{"compound": "elementary step CCN* → CN* + C* on the silicon-terminated (011) surface of IrSi (indexed with b < a < c)", "method": "rev-vdW-DF2", "remark": "not checked against measurements", "reaction energy for separately adsorbed reactants and products [eV]": 0.74}
{"compound": "the reaction SiI3N(C(CH3)(NCH(CH3)2))(CH(CH3)2)* → SiI2N(C(CH3)(NCH(CH3)2))(CH(CH3)2)* + I* on Ni-terminated δ-Ni2Si(100) (axes b < a < c)", "method": "harmonic transition-state theory on RPBE//rev-vdW-DF2", "remark": "further bonds break past the saddle", "log10(k_rev/s⁻¹) at 300 °C, per site at unit coverages": -5.9, "log10 of the reactive sticking probability at 300 °C": -13.8}
{"compound": "monoclinic HfO2", "space_group": "P21/c, No. 14", "system": "Ni-for-Hf substitution (Ni_Hf), charge -1, spin 1/2, about C1 symmetry, nucleus: O with 3 Hf at 2.13 to 2.30 Å and 1 Ni at 2.22 Å, 2.22 Å from the atom with the most spin", "method": "DD-PBE0 on HSE06 geometries", "remark": "the ground state is unsure", "¹⁷O hyperfine coupling (Axx + Ayy + Azz)/3 [MHz]": -8.00, "¹⁷O axial hyperfine parameter b with A∥ = a + 2b [MHz]": 1.12, "oxygen-17 quadrupole coupling constant (QCC) [MHz]": -2.50, "Voronoi spin population of the atom [electrons]": -0.009}
{"compound": "NH/CoSi2(111) adlayer system with Si termination", "system": "lateral cell area: 1.12 nm²", "method": "rev-vdW-DF2", "remark": "not checked against measurements; the surface itself rearranges; lies above a mixture of thinner and denser layers in rev-vdW-DF2", "adlayer formation energy per adsorbate at 5.4/nm², with gaseous NH3 and H2 as reference states [eV]": 0.03, "adlayer formation energy per adsorbate at 8.1/nm², with gaseous NH3 and H2 as reference states [eV]": 0.01, "adlayer formation energy per adsorbate at 14.3/nm², with gaseous NH3 and H2 as reference states [eV]": 0.17}
{"compound": "amorphous In-Ga-Zn oxide (In:Ga:Zn = 4:2:3)", "system": "O atom (bonded to 2 Ga and 1 Zn; 3.89 Å from the defect) at interstitial H (charge -1; as H on metal; nearest metals In at 1.8 Å, In at 2.0 Å, Ga at 2.1 Å, In at 2.6 Å and In at 3.5 Å)", "method": "HSE06 on r2SCAN geometries", "remark": "such values missed their lab check; a learned potential made the glass; usually not the lowest form at this charge", "¹⁷O quadrupole coupling constant (C_Q) [MHz]": 4.04}
{"compound": "CH3NC* on TiSi2(131) (C54 phase, Si/Ti termination, cell with a < b < c)", "method": "rev-vdW-DF2", "sum of net atomic Bader charges over the adsorbate [e]": -1.25, "work function change upon adsorption at one adsorbate per 1.11 nm² [eV]": -0.20, "maximum harmonic vibrational wavenumber of the adsorbate [cm-1]": 3030}
{"compound": "amorphous SiO2 surface with an OH density of 4.1 nm⁻²", "system": "H2O adsorbed on a full inhibitor layer of methanesulfonic acid (bound by MeSO3H + OH* → CH3SO3* + H2O; 3.4 per nm²), surface cell area 1.45 nm², p = 10 Pa", "method": "transition-state theory on rev-vdW-DF2//r2SCAN+rVV10", "remark": "r2SCAN+rVV10 missed its lab check on layers' densities and losses; one patch of a glass that a learned potential made; the slab has a lower form", "log10(equilibrium coverage) of the molecularly adsorbed species at 250 °C, as a fraction of sites and with reactions neglected": -6.4}
{"compound": "gas-phase dissociation nacnac⁻ → CH3NC(CH3)CHC(CH3)NCH2 + H⁻", "system": "parent molecule: the neutral radical of the N,N'-dimethyl-2,4-pentanediiminato ligand", "method": "ωB97M-V//ωB97X-D3(BJ)", "remark": "not checked against measurements", "fragmentation energy at 0 K [eV]": 3.00}
{"compound": "aqueous half-reaction [RuO4]⁻ + H2O + H⁺ + e⁻ ⇌ [RuO3(OH)(H2O)]⁻", "method": "r2SCAN-D4/SMD//B3LYP-D4 with 12 explicit outer waters", "remark": "the method's mean absolute error on like measurements is 0.30 V", "standard reduction potential vs. SHE [V]": 1.06}
{"compound": "aqueous cleavage of the Ga-N bond of Ga(OH)2(H2O)-NHGa(OH)2(H2O) (a cluster model of GaN) by oxalic acid", "system": "microsolvated by 3 extra waters, 1 mol/L etchant, metal binds the entering ligand first", "method": "r2SCAN-D4/SMD//B3LYP-D4", "remark": "this method missed its lab check; the change with temperature is unreliable; rough, as its top isn't a saddle; the metal has fewer neighbors than in many solids, so may react far more easily than its film; the metal may hold too few waters; ωB97M-V's barriers on metals are below measured ones; forms with a further bridge, which can be much lower, were left out", "log₁₀(k_TST/s⁻¹) per bond (80 °C, [etchant] = 1 M)": 3.6}
{"compound": "PFO* dissociation to PO* + F* at the (111) surface of rhodium", "method": "optB88-vdW//rev-vdW-DF2", "remark": "not checked against measurements", "reaction energy for separately adsorbed reactants and products [eV]": 0.37}
{"compound": "pseudomorphic Co/Au(100)", "system": "2-layer film", "method": "r2SCAN+rVV10", "electron work function [eV]": 4.04, "shortest distance between the first layer and substrate Au atoms [Å]": 2.72, "atoms-in-molecules (AIM) charge per atom of the first layer [e]": 0.17, "top-layer spin magnetic moment per atom (Hirshfeld, absolute value) [Bohr magnetons]": 2.12, "Ed − EF of the surface layer [eV]": -1.94}
{"compound": "amorphous ternary oxide containing indium and gallium in a mole ratio of 1 to 1", "system": "O atom (bonded to 2 In and 2 Ga at 2.00 to 2.21 Å), melt-quench model no. 2, without defects", "method": "HSE06 on r2SCAN geometries", "remark": "such values missed their lab check; a learned potential made the glass; the sign means little, as η is near 1", "¹⁷O quadrupole coupling constant (C_Q) [MHz]": 2.52}
{"compound": "B-doped 3C-SiC (F-43m) with 6.25% of the C sites substituted (3.0×10²¹ cm⁻³)", "system": "neutral dopants in a periodic supercell, undoped r2SCAN lattice parameters, without SOC", "method": "TASK on r2SCAN geometries", "remark": "not checked against measurements", "unfolded spectral weight at the Fermi level [%]": 57, "fraction of the band's weight on boron at the Fermi surface [%]": 18, "band weight on replaced host atom (undoped, at FS) [%]": 4.5}
{"compound": "tin–bismuth neutral-atom pair in isolation", "system": "lowest-energy electronic solution found", "method": "scalar-relativistic r2SCAN", "ε_HOMO(R = 0.4 Å) [eV]": -4.81, "ε_HOMO(R = 0.45 Å) [eV]": -4.14, "ε_HOMO(R = 0.5 Å) [eV]": -3.73, "ε_HOMO(R = 0.6 Å) [eV]": -3.56, "ε_HOMO(R = 0.7 Å) [eV]": -1.82, "ε_HOMO(R = 0.8 Å) [eV]": -1.62}
{"compound": "oxygen interstitial near the heterointerface of an amorphous Al2O3 film on amorphous InGa3Zn2O8", "system": "d = 2.9 Å from interface 2 into a-Al2O3, bonding: 2 O (q = +2), 3 Al (q = -2)", "method": "hybrid DFT (HSE06)", "remark": "one site in one model; this method missed its lab check", "17O isotropic hyperfine interaction at the main spin-bearing atom, charge state +1 [MHz]": -56.4}
{"compound": "the gas-phase dissociative ionization e⁻ + GaHI2 → GaI2⁺ + H + 2 e⁻", "method": "ωB97M-V//ωB97X-D3(BJ)", "remark": "not checked against measurements", "thermodynamic energy threshold E_thr at 0 K [eV]": 10.45}
{"compound": "the gas-phase dissociative ionization e⁻ + MoCp(allyl)(CO) → MoCp(allyl)⁺ + CO + 2 e⁻", "method": "ωB97M-V//ωB97X-D3(BJ)", "remark": "not checked against measurements; a ground state's spin is unsure", "thermodynamic energy threshold E_thr at 0 K [eV]": 7.74}
{"compound": "HfSi2", "space_group": "Cmcm, No. 63", "system": "vacancy-mediated Si self-diffusion jump, Si(4c) → Si(4c) jump between equivalent sites, d = 2.58 Å, fractional displacement (-0.5, 0, -0.5), site with nearest neighbor Si at 2.58 Å", "method": "RPBE", "remark": "not checked against measurements", "migration energy Em [eV]": 0.70}
{"compound": "the gas-phase ion-pair formation e⁻ + In(NMe3) → In⁻ + NMe3⁺ + e⁻", "method": "PBE0-D3(BJ)//ωB97X-D3(BJ)", "remark": "not checked against measurements; an atom's spin-orbit lowering may be too small", "thermodynamic energy threshold E_thr at 0 K [eV]": 7.60}
{"compound": "amorphous In-Ga-Zn oxide (In:Ga:Zn = 3:1:1)", "system": "In atom (with a share of the trapped electrons; neighbours O at 2.13, 2.18 and 2.34 Å; nearest metal Zn at 2.61 Å; 2.87 Å from the defect) at interstitial H (charge -1; as a hydroxyl; nearest metals In at 2.7 Å, In at 2.8 Å, In at 2.9 Å, Ga at 2.9 Å and Zn at 3.1 Å)", "method": "DFT (r2SCAN)", "remark": "not checked against measurements; a learned potential made the glass; it may ionize in a larger cell; metals trap two of the electrons, and in HSE06 such forms are almost never as stable as charge +1; includes a lasting rearrangement of the glass; without the cell's charged background, about 0.2 eV higher per unit of positive charge; with the core hole its sign may differ", "initial-state In 1s core-level binding energy shift relative to the In average in the defect-free film [eV]": 0.30, "initial-state contribution to the In 1s binding energy shift, referenced to the same atom with no defect present [eV]": 0.11}
{"compound": "YAl3N4", "space_group": "Cm, No. 8", "system": "As-for-Y substitution (As_Y), alloy with ordered site occupancies", "method": "DD-RSH-CAM", "ε(+2/0) − Ev [eV]": 3.32, "Ec − ε(+2/0) [eV]": 0.95}
{"compound": "beta-Si3N4", "system": "Si on the N site adjacent to a N monovacancy (Si_N–V_N), 3-fold Si-coordinated N site (mean distance 1.73 Å) and 3-fold Si-coordinated N site (mean distance 1.74 Å), total magnetic moment 1 μB for q = +3 and 0 μB for q = +2", "method": "HISS", "remark": "the pair isn't bound at some charges; this method missed its lab check", "ε(+3/+2) − Ev [eV]": 0.50, "Ec − ε(+3/+2) [eV]": 6.12}
{"compound": "interstitial O in amorphous In-Ga oxide (In:Ga = 1:2)", "system": "at a site where it rests at charge 0 as a peroxide ion, with O bonded to Ga at 1.91 Å, Ga at 1.94 Å, and O bonded to Ga at 1.99 Å, Ga at 2.03 Å", "method": "HISS", "remark": "a learned potential made the glass; not checked against measurements, and a related check on crystals missed; a single hole may be bound too weakly; one site in one model", "defect correlation energy U_eff [eV]": -1.05}
{"compound": "alpha-Al2O3", "space_group": "R-3c", "system": "Ru migration by the interstitial mechanism, path: the lowest for long-range travel along one line, charge +2", "method": "hybrid DFT (HSE06)", "remark": "not checked against measurements", "lowest principal value of the migration dipole tensor, P_saddle − ⟨P_ground⟩ with the ground state averaged over its orientations (positive when it dilates the lattice) [eV]": 3.3, "intermediate principal value of the saddle-point elastic dipole tensor relative to the orientation-averaged ground state (positive = expansive) [eV]": 11.6, "highest principal value of the activation elastic dipole tensor (saddle point minus orientation-averaged ground state, positive for expansion) [eV]": 14.9}
{"compound": "gas-phase dissociative ionization e⁻ + In(MeCp) → In⁺ + MeCp + 2 e⁻", "method": "CCSD(T)//ωB97X-D3(BJ)", "remark": "not checked against measurements", "thermodynamic energy threshold E_thr at 0 K [eV]": 8.90}
{"compound": "Heusler MgNi2In", "system": "at the r2SCAN equilibrium geometry", "method": "r2SCAN + SOC + Boltzmann transport with a constant relaxation time", "remark": "the same calculation in r2SCAN missed its lab check on Hall coefficients for a constant mean free path; the mean Hall coefficient's sign depends on the scattering that is assumed", "ordinary RH at 295 K (low-field limit, negative if electron-like) [×10⁻¹⁰ m³/C]": 0.084}
{"compound": "interstitial H in amorphous In-Ga-Zn oxide (In:Ga:Zn = 1:3:2)", "system": "Fermi level at the conduction band minimum, against ½H2", "method": "DFT (r2SCAN)", "remark": "a learned potential made the glass; not checked against measurements", "sample-to-sample standard deviation of E_form at the most favourable site, charge state +1 [eV]": 0.17, "between-sample standard deviation of the formation energy at the energetically most favorable site for charge -1, with the -1 state restricted to the hydride [eV]": 0.11}
{"compound": "Σ = 25 (430) symmetric tilt boundary with a [001] tilt axis in fcc Ir", "method": "DFT (r2SCAN)", "radius of the largest interstitial hole, to the nearest nucleus [Å]": 2.17}
{"compound": "boron–zinc neutral-atom pair in isolation", "system": "lowest electronic state found, unrestricted calculation", "method": "scalar-relativistic r2SCAN", "mean-square total spin ⟨S²⟩ at a distance of 1.4 Å": 3.77, "mean-square total spin ⟨S²⟩ at a distance of 1.5 Å": 3.77, "mean-square total spin ⟨S²⟩ at a distance of 1.6 Å": 3.77, "mean-square total spin ⟨S²⟩ at a distance of 1.8 Å": 0.92, "mean-square total spin ⟨S²⟩ at a distance of 2 Å": 0.89}
{"compound": "electron attachment to an isolated SnH(OH)3 molecule with dissociation into neutral SnH(OH)2 and the OH⁻ anion", "method": "CCSD(T)//ωB97X-D3(BJ)", "remark": "not checked against measurements", "thermodynamic energy threshold E_thr at 0 K [eV]": 2.23}
{"compound": "amorphous InGaZnO4 of low density (5.24 g/cm³)", "system": "O atom (bonded to 2 Ga and 1 Zn; 2.78 Å from the defect) at an O vacancy (charge +2; the missing O was bonded to 2 Ga and 1 Zn; nearest metals Ga at 2.3 Å, Ga at 2.8 Å, Zn at 3.4 Å and In at 4.0 Å)", "method": "DFT (r2SCAN)", "remark": "such values missed their lab check; a learned potential made the glass", "¹⁷O quadrupole coupling constant (C_Q) [MHz]": -4.79, "quadrupolar asymmetry parameter ηQ": 0.86}